formula; symmetry; system; theory; remark; result
SiOCH model surface of methylated a-SiO₂ (2.8 Si-CH₃/nm², 1.4 OH/nm²); -; "RuO4 adsorbed on a full inhibitor layer of butyl(dimethylamino)dimethylsilane (bound by SiMe2(nBu)(NMe2) + H* → SiC6H15* + C2H7N; 0.7 per nm²), 1.45 nm² of surface per supercell"; r2SCAN+rVV10; "one patch of a glass that a learned potential made; the slab may have a lower form"; "closest Ru···O contact, Ru of the molecule to O of the surface 3.21 Å; elevation of the precursor's Ru above the highest non-hydrogen atom of the undisturbed layer -1.6 Å; net Bader charge on the adsorbed molecule -0.04 e"
GeCl₄ on Si₀.₅Ge₀.₅(100)-(2×1):H, one H on every dimer atom; -; non-dissociative adsorption, θ = 0.82 nm⁻²; HSE06-D3//r2SCAN+rVV10; "not checked against measurements; one random arrangement of the alloy; at best metastable, as a reacted form is lower in r2SCAN+rVV10"; ΔE_ads (negative means binding) -0.52 eV
intermediate in the aqueous cleavage of the Si-P bond of SiH2(OH)-PH2 (a cluster model of phosphorus-doped silicon) by HF; -; "3 further explicit waters, etchant at 1 mol/L, associative path; at this point: adduct"; ωB97M-V/SMD//B3LYP-D4; -; "Wiberg index of the scissile Si–P bond to the leaving group 0.89; partial charge on the central Si from IAO population analysis 1.09 e; IAO partial charge of the leaving phosphorus atom -0.21 e; Wiberg bond index of the newly formed Si–F bond 0.37"
B at the Σ5 (310)[001] symmetric tilt grain boundary in fcc Rh; -; one solute atom per 0.91 nm²; PBEsol; only its sign in r2SCAN was checked against measurements; change in ideal work of separation per segregant atom, Rice-Wang thermodynamic model, segregant at its most favourable site on either fracture surface (negative if embrittling) 0.14 eV
La-substituted wurtzite AlN (33.3% cation-site substitution); -; zero external stress, random alloy modelled by one Al₃₂La₁₆N₄₈ SQS, no domain walls; r2SCAN; not checked against measurements; "piezoelectric coefficient e33 1.08 C/m²; piezoelectric coefficient e31 -0.79 C/m²; piezoelectric coefficient e15 -0.77 C/m²; substrate-clamped piezoelectric coefficient (e31,f) -1.25 C/m²"
a-InGaZnO₄ (cooling rate 270 K/ps); -; "Zn atom (bonded to 4 O; 3.93 Å from the defect) at an O vacancy holding two H (charge +2; as one H on metal and a hydroxyl; the missing O was bonded to 2 In and 1 Ga; nearest metals Ga at 1.8 Å, In at 2.4 Å, Zn at 2.9 Å, In at 3.0 Å and In at 3.7 Å)"; r2SCAN; "not checked against measurements; a learned potential made the glass; without the cell's charged background, about 0.2 eV higher per unit of positive charge; with the core hole its sign may differ"; "initial-state Zn 1s binding energy relative to the average for zinc in the defect-free film 0.30 eV; Zn 1s binding energy shift in the initial-state approximation, relative to the same atom without the defect -0.01 eV"
gaseous Ta(NtBu)F3; -; name: (tert-butylimido)trifluorotantalum; binary-encounter-Bethe (BEB) theory on Hartree-Fock orbitals with an ωB97M-V threshold; "not checked against measurements; Hartree-Fock's electronic state may differ from DFT's"; "total ionization cross section at an incident electron energy of 10 eV 0.0637 Å²; total ionization cross section at an incident electron energy of 12 eV 0.544 Å²; total ionization cross section at an incident electron energy of 15 eV 1.52 Å²; total ionization cross section at an incident electron energy of 20 eV 4.68 Å²; total ionization cross section at an incident electron energy of 30 eV 10.6 Å²; total ionization cross section at an incident electron energy of 50 eV 16.1 Å²"
Sr₂GeN₂; Cmce; structure optimized with r2SCAN, axes chosen so that c > b > a; PBEsol; its Fermi surface is small, so slight doping could change this greatly; mean Fermi velocity vF 3.06 ×10⁵ m/s
P on S's site beside a vacancy of S in the same plane in free-standing monolayer 2H-WS2; -; -; HSE06; such sites, shapes and spins missed their lab check; "net spin magnetic moment (q = +1) 0.0 Bohr magnetons; P–W bond length to the nearest neighbor (q = +1) 2.38 Å; Bader charge of the P atom in charge state +1 -0.53 e; net spin magnetic moment (q = 0) 1 Bohr magnetons; P–W bond length to the nearest neighbor (q = 0) 2.40 Å; Bader charge of the P atom in charge state 0 -0.54 e"
clean TiO₂ anatase (101); -; ordered monolayer of the carboxylic acid C13H10O2 (R-COOH → RCOO* + H*, R = biphenyl-4-yl, H* on a surface anion), areal density 5.17 nm⁻², 2-molecule supercell; r2SCAN+rVV10 on rev-vdW-DF2 geometries; "this kind of calculation missed its lab check; such changes were mostly too negative; protons moved, so the layer isn't quite the equation's product"; work function shift ΔΦ on coating (vacuum-level step, excluding band bending) -2.23 eV
GaN (gallium nitride); -; Ni_Ga defect, most favourable atomic arrangement for each defect charge; HSE06; not checked against measurements; "relaxation volume of the defect with charge -1, electron chemical potential at the VBM 1.6 Å³; charge-state -1 relaxation volume, Fermi level pinned to the conduction band edge -4.5 Å³; sensitivity of the defect formation energy to biaxial tensile strain in the (001) plane, charge state -1, electron chemical potential at the VBM -23 meV/%; strain derivative of the defect formation energy for uniaxial stress along [100] (tensile strain positive), charge state -1, EF at the VBM, minimum over defect orientations -15 meV/%; upper limit over orientations of the formation energy vs. tensile strain slope, uniaxial stress along [100], charge -1, Fermi energy at the valence band edge 6 meV/%"
amorphous In-Ga-Zn oxide (In:Ga:Zn = 2:2:1); -; O atom (bonded to 1 In and 2 Ga at 1.82 to 2.34 Å), defect-free, quenched sample 7; LAK on r2SCAN geometries; "such values missed their lab check; a learned potential made the glass"; C_Q(¹⁷O) -4.66 MHz
Al(C₂H₅)₃I* → Al(C₂H₅)₂I* + C₂H₅* on Al-terminated Al₃Ti(110); -; -; r2SCAN+rVV10//rev-vdW-DF2; this method puts whole depositions too far uphill; ΔrE for separately adsorbed species -0.26 eV
pristine Cu(111); -; recoil ejection of Cu from the surface, kick along the outward normal to the Cu atom, which has 9 Cu-Cu bonds to the surface and is outermost, 0.66 nm² cell at 0 K; r2SCAN molecular dynamics; "this method missed its lab check on differences between elements' cohesive energies; may be off, as the trajectory didn't conserve energy well; from the kinematics of one elastic head-on hit from behind, so not a sputtering threshold"; "incident He ion energy Ei at which T_max reaches the recoil threshold 22.5 eV; incident Ne ion energy Ei at which T_max reaches the recoil threshold 6.87 eV; incident Ar ion energy Ei at which T_max reaches the recoil threshold 5.30 eV; incident Kr ion energy Ei at which T_max reaches the recoil threshold 5.12 eV; incident Xe ion energy Ei at which T_max reaches the recoil threshold 5.72 eV; threshold incident electron energy Eth for knock-on ejection 129 keV"
Co(0001) precovered with one monolayer of H in threefold fcc hollows; -; reaction aniline → NHPh* + H* (by N-H scission), 0.84 nm² of surface per supercell; r2SCAN+rVV10; -; "atoms-in-molecules (AIM) charge of the reacting Co atom at the transition state 0.58 e; atoms-in-molecules (AIM) charge of the reacting N atom at the transition state -1.08 e; atoms-in-molecules (AIM) charge of the reacting H atom at the transition state -0.08 e"
decomposition step of surface-bound cyclic CCHCH(O)CHCH to cyclic CCCH(O)CHCH plus adsorbed H on Ir(211); -; -; optB88-vdW//rev-vdW-DF2; not checked against measurements; ΔrE for separately adsorbed species -0.14 eV
Al₂O₃ (aluminum oxide); R3̄c; corundum lattice, stretched along [101̄0] with full lateral and shear relaxation; RPBE; not checked against measurements; engineering tensile strain at peak stress 10 %
B-substituted wurtzite GaN (4.17% cation-site substitution); -; film orientation (0001), 0% biaxial strain, Ga₄₆B₂N₄₈ simulation cell, one quasi-random structure; r2SCAN; not checked against measurements; longitudinal wave velocity along the c axis at constant electric displacement 8.25 km/s
Mg-doped polar orthorhombic Hf₀.₅Zr₀.₅O₂ (Pca2₁) with Mg on 3.12% of cation sites and charge-compensating vacancies on 1.56% of O sites; -; biaxially strained (0%) (111) film, one Zr₁₆Hf₁₅MgO₆₃ special quasi-random supercell, monodomain state, direction 1 the long axis and direction 3 the polar axis, with P measured from fluorite; LDA; not checked against measurements; effective piezoelectric coefficient d33,f of a clamped film along the film normal -1.31 pm/V
InAs (indium arsenide); -; Si_In defect, 1×10²⁰ cm⁻³ of defects in the +1 charge state, neglecting phonon-carrier scattering; PBEsol (partly with r2SCAN force constants) + T-matrix and Boltzmann transport; "the same calculation in r2SCAN missed its lab check on dopants that give free carriers; the defect's scattering is probably a little low; the host's gap nearly or wholly closes in this functional"; "relative lowering of the 300 K lattice thermal conductivity 28 %; defect contribution to the thermal resistivity at 300 K 19 m K/kW"
amorphous multicomponent oxide with In, Ga and Zn cations in a mole ratio of 1:3:6; -; "Ga atom (neighbours O at 1.82, 1.82 and 1.86 Å; nearest metal Ga at 2.63 Å; 2.13 Å from the defect) at an O vacancy (charge +1; the missing O was bonded to 2 Ga and 1 Zn; nearest metals Ga at 1.1 Å, Ga at 2.1 Å, Zn at 2.4 Å, Zn at 3.1 Å and Zn at 3.6 Å)"; LAK on r2SCAN geometries; "a learned potential made the glass; this form is never the stable one in HSE06"; "s-like net spin within the atom's PAW radius 0.039 electrons; np↑ − np↓ within the atomic PAW sphere 0.086 electrons; d-orbital spin population in the atom's PAW sphere 0.018 electrons"
single HF molecule on freestanding ML h-BN with one O-substituted nanopore (central N + 3 nearest neighbors removed, 6 edge atoms replaced); -; at the maximum of the minimum-energy path through the sheet; r2SCAN+rVV10; -; "frozen-sheet ν̃_harm of the highest guest mode 3843 cm⁻¹; guest harmonic frequency ω (mode 2 in descending order, sheet held rigid) 676 cm⁻¹; 3rd highest guest harmonic frequency in the rigid-membrane approximation 353 cm⁻¹; 4th highest harmonic frequency from the guest-only partial Hessian 274 cm⁻¹; 5th highest harmonic frequency from the guest-only partial Hessian 216 cm⁻¹; imaginary frequency along the reaction coordinate with the sheet fixed 114 cm⁻¹"
process e⁻ + Co(CO)(NO)(PF₃) → Co(CO)(PF₃) + NO⁻ (dissociative attachment, gas phase); -; -; PBE0-D3(BJ)//ωB97X-D3(BJ); "not checked against measurements; the double hybrid and the other functionals disagree"; thermochemical threshold at 0 K 1.81 eV
Si; -; Cr_Si defect, net magnetization 2 μB (q = 0), 3 μB (q = -1); r2SCAN; "may be a broken-symmetry spin state; one charge would lose its carrier to a band; this method missed its lab check"; "acceptor ionization energy (1−/0) 0.78 eV; (1−/0) acceptor level below the conduction band 0.00 eV"